First-principles data

Compound & Symmetry & Case & Method & Remark & Result \\
\hline
CoAgSn2 & P-3m1 & - & DFT (PBE) & - & Debye temperature Θ$_{D}$ from the average sound velocity 239.8 K \\
MgAgCu & Imma & +1% uniaxial strain along [010] & DFT (PBEsol) & - & first-shell Ag bond distance (max.) 3.071 Å; average lateral strain -0.369 % \\
ordered W$_{0.6}$Mo$_{0.4}$N & Amm2 & +0.8% biaxial strain in the (100) plane & DFT (PBEsol) & - & near-Fermi-level density of states (DOS, window half-width ≈ 0.2 eV) 0.518 states/eV per atom; average in-plane normal stress (+ tensile, − compressive) 5.498 GPa \\
SbP4TaO10 & Pc & -0.5% biaxial strain in the (010) plane & DFT (PBE) & - & elastic strain energy 0.159 meV atom⁻¹; average in-plane normal stress (+ tensile, − compressive) -0.288 GPa \\
ordered Cd$_{2}$Ge$_{0.5}$Si$_{0.5}$O$_{4}$ & I$\bar{4}$ & - & SevenNet-0 (machine-learned potential) & - & Voigt–Reuss–Hill shear modulus 22.29 GPa; Hill-averaged Young's modulus 60.84 GPa; elastic tensor component C$_{11}$ 93.99 GPa; elastic tensor component C$_{12}$ 67.83 GPa; elastic tensor component C$_{13}$ 61.96 GPa; elastic tensor component C$_{33}$ 103.7 GPa \\
Mg$_{3}$SbH$_{3}$ & Pm$\bar{3}$m & - & PET-OMat-S (machine-learned potential) & - & Voigt–Reuss–Hill shear modulus 25.45 GPa; Hill-averaged Young's modulus 63.20 GPa; elastic tensor component C$_{11}$ 83.35 GPa; elastic tensor component C$_{12}$ 19.49 GPa; elastic tensor component C$_{44}$ 21.85 GPa \\
Mn$_{8}$CN & Fm$\bar{3}$m & - & DFT (PBE) & doubtful & E$_{f}$ -0.13 eV per atom \\
Zr$_{3}$NbN$_{4}$ & P$\bar{6}$m2 & - & DFT (PBE) & - & near-Fermi-level density of states (DOS, window half-width ≈ 0.2 eV) 0.387 states/eV per atom \\
ordered CdS$_{0.125}$Se$_{0.875}$ & Pm & +3% shear strain between [100] and [010] & DFT (LDA) & - & electron effective mass m* 0.05 m0 \\
TaNiGe$_{2}$Si$_{2}$ & C2 & at 5 GPa & WC & - & near-Fermi-level density of states (DOS, window half-width ≈ 0.2 eV) 0.624 states/eV per atom \\
SnTeO$_{4}$ & Cmmm & at 10 GPa & DFT (PBEsol) & - & first-shell Te bond distance (max.) 2.141 Å; volume change -5.097 % \\
Mg3MnO4 & Pm-3m & +2% biaxial strain in the (001) plane & DFT (PBEsol) & - & electron effective mass m* 0.33 m0 \\